Calculated properties

r2SCAN+U run on LiFeP2O7 (C2), (11-1) surface (remark: may be polar) finished: surface energy γ = 1.03 J m-2
DFT-PBEsol run on monoclinic ReV8Ge (P2/m, No. 10), (001) surface plane finished: surface energy γ = 2.63 J m-2
r2SCAN+rVV10 run on tetragonal Ta7Hf7O12H10 (P-4m2, No. 115), (103) surface plane finished: surface energy γ = 1.89 J m-2
DFT-r2SCAN run on trigonal InAuZn3O5 (P3m1, No. 156), (10-12) surface plane (remark: may be polar) finished: surface energy γ = 1.19 J m-2
r2SCAN+rVV10 run on orthorhombic PaBiCl8 (Pnma, No. 62), (201) surface plane finished: surface energy γ = 0.09 J m-2
DFT-r2SCAN run on Co2FeSi (Fm-3m), (210) surface finished: surface energy γ = 2.68 J m-2
DFT-r2SCAN run on orthorhombic Cr2VC (Cmcm, No. 63), (130) surface plane, ISPIN = 1 finished: surface energy γ = 3.14 J m-2
DFT-r2SCAN run on tetragonal Al2CoCr (P4/mmm, No. 123), (102) surface plane finished: surface energy γ = 1.87 J m-2
DFT-r2SCAN run on tetragonal sodium beryllate (I-42d, No. 122), (103) surface plane (remark: perhaps lowered by a distortion) finished: surface energy γ = 0.32 J m-2
DFT-r2SCAN run on hexagonal sodium zinc arsenate (P63, No. 173), (11-20) surface plane finished: surface energy γ = 0.78 J m-2
DFT-r2SCAN run on monoclinic AlScAg2O4 (P2/m, No. 10), (100) surface plane finished: surface energy γ = 0.93 J m-2
DFT-r2SCAN run on tetragonal Al4CuMn4Ge (P4/m, No. 83), (130) surface plane finished: surface energy γ = 1.46 J m-2
DFT-r2SCAN run on tetragonal WAlBaNaO6 (P4/nmm, No. 129), (102) surface plane finished: surface energy γ = 1.01 J m-2
DFT-PBEsol run on tetragonal Ru2Co2YLa (P-4m2, No. 115), (103) surface plane finished: surface energy γ = 1.72 J m-2
DFT-r2SCAN run on trigonal Be8MgC3N2 (P-3m1, No. 164), (0001) surface plane finished: surface energy γ = 1.47 J m-2
DFT-r2SCAN run on tetragonal InPdCoSc (P4/nmm, No. 129), (113) surface plane finished: surface energy γ = 1.61 J m-2